Computed values

At the RPBE//r²SCAN+rVV10 level, the reaction O-H* + SiF4 → O-SiF3* + HF (first ligand exchange) on α-cristobalite SiO2(101) with 4.9 single silanols per nm² (1.63 nm² cell) (remark: r2SCAN+rVV10 missed its lab check on barriers) shows an intrinsic activation energy (adsorbed state to transition state) of 1.24 eV, an energy of the activated complex with the isolated reactants taken as zero of 1.31 eV, a ΔE‡_rev (adsorbed products → TS) of 1.08 eV and an overall barrier for reaction and desorption, taken as the largest uphill energy difference from any earlier to any later state of 1.31 eV.
At the r²SCAN+rVV10 level, the reaction GeH3C4H9(g) → GeH2C4H9* + H* (dissociative adsorption; GeH2C4H9 goes to the Ge adatom and H to the Ge rest atom) at an adatom and the nearest rest atom (bare Ge and bare Ge) on clean Ge(111)-2×2 with adatoms (1.66 nm² cell) (remark: this method missed its lab check on barriers) shows a ΔE‡ (from the adsorbed state) of 0.97 eV, a ΔE‡ measured from the infinitely separated reactants of 0.47 eV, a reverse barrier of 1.74 eV and an overall activation energy, largest rise from any state to a later one of 0.97 eV.
At the ωB97M-V//r²SCAN+rVV10 with a CCSD(T) cluster correction level, the etch step (*N)2(*NH)SiF + HF(g) + HF(g) → (*N)2SiF2···*NH2 + HF(g) (HF adding across the Si-N back bond (to *NH), with a second HF as the proton's relay) on Si3N4(0001) (β phase) covered by NH2 at 6.0 per nm² and NH at 6.0 per nm² (1.50 nm² surface cell) (remark: r2SCAN+rVV10 missed its lab check on barriers; a higher saddle may lie on the way) shows a barrier height measured from the adsorbed state of 1.16 eV, a relative energy of the transition state, with the separated reactants as zero of -0.20 eV, a barrier for the reverse step, starting from the adsorbed products of 0.17 eV and an effective barrier including desorption, defined as the largest rise from any state to a later state of 1.64 eV.
According to rev-vdW-DF2//r²SCAN+rVV10, the etch step COF2(g) → COF (on 1 Ni and 1 O) + F (on 2 Ni), with the surface's Ni-O parted (COF2 breaking its C-F bond) on unpassivated NiO(100) surface (1.38 nm² surface cell) (remark: not checked against measurements; a higher saddle may lie on the way; a lower path may exist; no Hubbard U; the path starts from an adduct; the saddle covers only a later part of the step; the saddle covers only part of the step; the saddle may be that of another motion) has a barrier height measured from the adsorbed state of 0.33 eV, a relative energy of the transition state, with the separated reactants as zero of -0.52 eV and a reverse barrier of 0.16 eV.
At the rev-vdW-DF2//r²SCAN+rVV10 level, the etch step O2(g) → 2 O (each on 1 Ti) (O2 breaking its O-O bond) on unpassivated TiN(100) surface (1.16 nm² surface cell) (remark: not checked against measurements) shows a barrier height measured from the adsorbed state of 0.21 eV, a relative energy of the transition state, with the separated reactants as zero of -2.84 eV and a reverse barrier of 2.84 eV.
According to RPBE//r²SCAN+rVV10, the reaction Al(CH3)3(g) → Al(CH3)2* + CH3* (dissociative adsorption; Al(CH3)2 goes to the N atom and CH3 to the In atom) at two bonded surface atoms (bare In and bare N) on adsorbate-free InN(11-20) (1.40 nm² surface cell) (remark: r2SCAN+rVV10 missed its lab check on barriers; the saddle covers only part of the step; the saddle may be that of another motion) has a ΔE‡ (from the adsorbed state) of 0.31 eV, a ΔE‡ measured from the infinitely separated reactants of -0.87 eV and a reverse barrier of 0.30 eV.
At the r²SCAN+rVV10 level, the etch step CCl4(g) → CCl3 (near the surface, with no covalent bond to it) + Cl (on 1 In) (CCl4 breaking its C-Cl bond) on unpassivated InP(110) surface (1.47 nm² surface cell) (remark: not checked against measurements) shows a barrier height measured from the adsorbed state of 0.53 eV, a relative energy of the transition state, with the separated reactants as zero of 0.05 eV, a reverse barrier of 0.12 eV and an overall energy barrier (largest energy rise from any state to any later state) of 0.53 eV.
At the rev-vdW-DF2//r²SCAN+rVV10 level, the etch step F(g) → F (on the site's own Sn), with none of the surface's bonds parted (the first reaction of F• near the Sn-Si back bond of (*Si)2SnF2; once the site has reacted with 1 F2; Sn in place of the reacting Si atom) on Si(100) 2×1 with both atoms of every dimer bearing one F (1.18 nm² surface cell) (remark: r2SCAN+rVV10 missed its lab check on barriers; a barrierless path may exist; another bond may react more easily; its electronic state is in doubt; semilocal DFT tends to lower or remove radicals' barriers; the etchant has already bound at the start; the saddle may be that of another motion) shows a reaction barrier with respect to the path's starting point of 0.07 eV and a relative energy of the transition state, with the separated reactants as zero of -3.43 eV.
At the rev-vdW-DF2//r²SCAN+rVV10 level, the reaction O-H* + GeMe4 → O-GeMe3* + CH4 (first ligand exchange) on hydroxylated Al2O3(0001) of the α phase, with 15.3 bridging OH groups per nm² (1.37 nm² supercell) (remark: r2SCAN+rVV10 missed its lab check on barriers) shows an intrinsic activation energy (adsorbed state to transition state) of 2.45 eV, an energy of the activated complex with the isolated reactants taken as zero of 2.05 eV, a ΔE‡_rev (adsorbed products → TS) of 1.57 eV and an overall barrier for reaction and desorption, taken as the largest uphill energy difference from any earlier to any later state of 2.45 eV.
According to RPBE//r²SCAN+rVV10, the reaction ZnEt2 → ZnEt* + Et* (dissociative adsorption) on bare RuO2(110) (1.18 nm² cell) (remark: r2SCAN+rVV10 missed its lab check on barriers; a lower path may exist; its electronic state is in doubt; r2SCAN+rVV10's magnetism here may be an artefact) has a ΔE‡ (from the adsorbed state) of 0.37 eV, a ΔE‡ measured from the infinitely separated reactants of 0.65 eV, a reverse barrier of 0.85 eV and an overall activation energy, largest rise from any state to a later one of 0.65 eV.
According to HSE06-D3(BJ)//r²SCAN+rVV10, the reaction Si-H* + Sn(NMe2)4 → Si-Sn(NMe2)3* + HNMe2 (ligand exchange on a hydrogen-ended surface) on Si0.5Ge0.5(100)-(2×1) slab whose dimer atoms each carry one H (1.22 nm² surface cell) (remark: not checked against measurements; one random arrangement of the alloy; the saddle may be that of another motion) has a forward activation energy, maximum minimum-to-transition-state rise of 0.49 eV, a ΔE‡ measured from the infinitely separated reactants of -0.34 eV and an E_rev‡, largest minimum-to-saddle rise of 0.57 eV.
According to rev-vdW-DF2//r²SCAN+rVV10, the ligand transfer F* + B(OCH3)3 → OCH3* + BF(OCH3)2, which hands OCH3 to a top La atom (originally bonded to 9 F) on LaF3(0001) (1.33 nm² surface cell) (remark: r2SCAN+rVV10 missed its lab check on barriers; a higher saddle may lie on the way; a lower path may exist; the saddle covers only a later part of the step) has a barrier height measured from the adsorbed state of 1.12 eV and a relative energy of the transition state, with the separated reactants as zero of 0.16 eV.